Calculated properties

Co (space group P6₃/mmc), V replacing Co at the 1/3⟨11-20⟩(0001) edge dislocation, Burgers vector 1/3⟨11-20⟩, line along ⟨1-100⟩, glide plane (0001), one defect per 8.7 Å of line; RPBE (remark: the same calculation in r2SCAN missed its lab check in other metals); dislocation binding energy Eb (Eb > 0 means attraction) 0.07 eV